First-principles data

We ran hybrid DFT (HSE06) on ordered Ta₀.₅Nb₀.₅O₂ (I4₁md, #109) and found that its calculated band gap is 1.09 eV.

When SrWN₃ (C2/m, #12) is calculated with hybrid DFT (HSE06), the calculated least direct gap is 2.30 eV, the calculated band gap with spin-orbit coupling is 2.19 eV and the calculated least direct gap with spin-orbit coupling is 2.31 eV.

We ran hybrid DFT (HSE06) on RbPbVO5 (C2/c) and found that its calculated least direct gap is 2.54 eV, its calculated band gap with spin-orbit coupling is 2.49 eV and its calculated least direct gap with spin-orbit coupling is 2.56 eV.

We ran DFT (r2SCAN) on IrPt₂Zn₅ (I4/mmm, #139) and found that its width of hyperbolic range is 0.00 eV and its mean interband ε2 from 800 to 2500 nm is 27.

When Ni₈SiP₂ (Immm, #71) is calculated with DFT (r2SCAN), the colour CIELAB (L*) is 80, the colour CIELAB (a*) is 1, the colour CIELAB (b*) is 9 and the colour CIELAB (C*) is 9.

When BaCu₂(AsO₄)₂ (P1̄, #2) is calculated with DFT (r2SCAN), the elastic constant (C24) is 10.1 GPa, the elastic constant (C25) is 7.9 GPa, the elastic constant (C26) is 10.5 GPa, the elastic constant (C34) is 38.2 GPa, the elastic constant (C35) is 1.4 GPa and the elastic constant (C36) is 0.9 GPa.

We ran r2SCAN shifted to the HSE06 gap on NaGaPH (P3m1, #156) and found that its refractive index at 589 nm (across c) is 2.80 and its refractive index at 589 nm (along c) is 2.38.

We ran DFT (r2SCAN) on Rb2Zn(SeO4)2·6H2O (P21/c) and found that its distance to the next valence band is 0.00 eV.